Computed values

When tetrakis(dimethylamido)hafnium adsorbed on a full inhibitor layer of butyl(dimethylamino)dimethylsilane (bound by SiMe2(nBu)(NMe2) + H* → SiC6H15* + C2H7N; 2.5 per nm²) on amorphous HfO2 with 6.7 OH per nm² (1.19 nm² cell, gas at 10 Pa) is calculated with transition-state theory on ωB97M-V//r2SCAN+rVV10 (remark: not checked against measurements; one patch of a glass that a learned potential made; with estimated vibrations), the log10 of the equilibrium fractional coverage of the molecular (non-dissociated) precursor state at 250 °C, ignoring its reactions is -7.9. We ran transition-state theory on rev-vdW-DF2//r2SCAN+rVV10 on H2 adsorbed on a full inhibitor layer of N,N-dimethylaniline (bound by PhNMe2 → C8H10N* + ½ H2; 2.0 per nm²) on bare W(110) (1.48 nm² cell, gas at 10 Pa) (remark: r2SCAN+rVV10 missed its lab check on layers' densities and losses) and found that its log10 of the equilibrium fractional coverage of the molecular (non-dissociated) precursor state at 250 °C, ignoring its reactions is -7.8. We ran transition-state theory on ωB97M-V//r2SCAN+rVV10 on tetrakis(ethylmethylamido)hafnium adsorbed on (101) surface of α-cristobalite SiO$_2$ with an areal chlorine density of 4.9 nm⁻² (1.63 nm² cell, gas at 10 Pa) (remark: not checked against measurements) and found that its log10 of the equilibrium fractional coverage of the molecular (non-dissociated) precursor state at 250 °C, ignoring its reactions is -8.5.